{"compound": "ULi3S4", "space_group": "I4/mmm", "method": "DFT-HSE06", "calculated Eg [eV]": 2.11}
{"compound": "C7H10CuF6NS2", "space_group": "C2/c", "method": "r2SCAN+rVV10", "V/N [Å^3/atom]": 10.6}
{"compound": "ZnBa2Ge", "space_group": "P21/m", "method": "DFT-r2SCAN", "magnitude of the Ge quadrupole coupling constant [MHz]": 19.1, "highest NQR transition frequency for Ge [MHz]": 3.19}
{"compound": "YbRuIrGe2", "space_group": "I-4m2", "method": "DFT-r2SCAN", "V/N [Å^3/atom]": 17.6}
{"compound": "La5Pd2Ge5", "space_group": "C2/m", "method": "DFT-r2SCAN", "perceptual lightness L*": 74, "CIE a*": 1, "colour coordinate b*": -1, "CIELAB chroma": 2}
{"compound": "AlNb3Ti4", "space_group": "P4/mmm", "method": "DFT-r2SCAN", "interband part of Im ε(ω) at a photon energy of 0.5 eV": 114, "interband part of Im ε(ω) at a photon energy of 0.75 eV": 92, "interband part of Im ε(ω) at a photon energy of 1 eV": 62, "interband part of Im ε(ω) at a photon energy of 1.25 eV": 45, "interband part of Im ε(ω) at a photon energy of 1.5 eV": 35, "interband part of Im ε(ω) at a photon energy of 2 eV": 21}
{"compound": "C18H15FO", "space_group": "Pc", "method": "r2SCAN+rVV10 shifted to the HSE06 gap", "refractive index (589 nm, 44° from c)": 1.72, "refractive index n along [010] at λ = 589 nm": 1.88, "refractive index at 589 nm in a direction 34° from the a axis": 1.91}
{"compound": "GaFePt2", "space_group": "I4/mmm", "method": "DFT-r2SCAN", "shear modulus of elasticity [GPa]": 70.4, "E-modulus [GPa]": 190, "Poisson's ratio": 0.35, "crystal density [g/cm³]": 15, "B [GPa]": 210, "Ranganathan–Ostoja-Starzewski anisotropy index": 0.73}
{"compound": "Tl2HgSiS4", "space_group": "I-42m", "method": "r2SCAN+rVV10", "per-atom electron population of the occupied Tl(6s) states": 1.8, "Tl 6s-band center vs. VBM (occupied states) [eV]": -4.15, "per-atom electron population of the occupied Tl(6p) states": 1.0, "per-atom electron population of the occupied Hg(5d) states": 9.9, "Hg 5d-band center vs. VBM (occupied states) [eV]": -6.46, "per-atom electron population of the occupied Si(3p) states": 2.2}
{"compound": "CoGeAsO6", "space_group": "C2/c", "method": "r2SCAN+U", "normalized volume derivative of the magnetic moment, (V/M)(dM/dV)": -0.05, "B [GPa]": 199}
{"compound": "MnLi2S2", "space_group": "Ibam", "method": "DFT-r2SCAN", "magnetic moment per atom [μB/atom]": 0.00}
{"compound": "Mo5Ta4", "space_group": "I4/mmm", "method": "DFT-r2SCAN", "mean Bader basin volume V_Bader of Ta [Å³]": 16.3, "mean Bader basin volume V_Bader of Mo [Å³]": 16.8}